DFT results

We ran PET-OMAD-S (machine-learned potential) on MgZn₂Te₃ (P3m1) and found that its bulk modulus is 43 GPa.
We ran EAM (force field) on TiWTaAl (F-43m) and found that its volume is 17.6 Å^3/atom.
We ran WC on zinc-blende ZnSe (F4̄3m) and found that its calculated band-gap energy is 1.21 eV. As measured, it has a band gap of 2.7 eV (bulk).
We ran rev-vdW-DF2 on B2 RhY (Pm-3m) (remark: doubtful) and found that its DOS within ~0.2 eV of EF is 0.396 states/eV per atom and its mean Fermi velocity ⟨vF⟩ is 3.815 10⁵ m/s.